Calculated properties

compound  system  theory  remark  result
amorphous In-Ga mixed oxide with a molar In-to-Ga ratio of 2:1  O atom (bonded to 4 In; 3.88 Å from the defect) at an O vacancy (charge 0; the missing O was bonded to 2 In and 1 Ga; nearest metals In at 1.6 Å, Ga at 1.7 Å, In at 2.6 Å, In at 3.3 Å and In at 3.6 Å)  r²SCAN  such values missed their lab check; a learned potential made the glass  quadrupole coupling C_Q of ¹⁷O 3.53 MHz; field-gradient asymmetry η 0.59
wurtzite ZnO alloyed with Na and In at 16.7% and 16.7% of the cation sites, respectively  zero stress, one Zn32Na8In8O48 special quasirandom structure (SQS)  HSE06  not checked against measurements  longitudinal sound speed along c at open circuit 5.45 km/s
the aqueous cleavage of the Si-O bond of Si(OH)3-OAl(OH)2(H2O) (a cluster model of a silicate of Al) by HF  3 further explicit waters, etchant at 1 mol/L, associative path  LC-ωPBE-D3(BJ)/SMD//B3LYP-D4  this method missed its lab check; the metal has fewer neighbors than in many solids, so may react far more easily than its film; the metal may hold too few waters; forms with a further bridge, which can be much lower, were left out  Gibbs energy barrier at 25 °C (largest rise from the reactants or any minimum reached first) 45.9 kJ/mol; log10 of the Eyring rate per bond in s⁻¹ (25 °C, 1 mol/L of etchant) 4.7
chlorinated α-Al2O3 (0001) surface with 5.1 terminal Cl and 5.1 bridging OH per nm²  reaction O-H* + SiCl4 → O-SiCl3* + HCl (first ligand exchange), in-plane supercell area of 1.37 nm²  r2SCAN+rVV10  -  highest occupied level of the slab (before the step, relative to vacuum) -8.76 eV; lowest unoccupied level of the slab (before the step, relative to vacuum) -2.81 eV; highest occupied level of the slab (after the step, with any gaseous product gone, relative to vacuum) -8.04 eV; lowest unoccupied level of the slab (after the step, with any gaseous product gone, relative to vacuum) -3.37 eV